Computed values

With r²SCAN on r²SCAN+rVV10 geometries, we obtain for a surface Ir atom (bonded to 9 Ir, and to C of the adsorbate; 0.1 Å above the adsorbate-free surface's top heavy atom) beside the adsorbed product of the step NMe2* → NMe* + CH3* (earlier: NMe2 is adsorbed alone) on clean Ir(111) surface (coverage 0.98 per nm²) (remark: the product may have lower forms) a Bader charge of Ir (ground state) of 0.08 e and a Bader charge of Ir (with the core hole, counting its charge) of -0.10 e.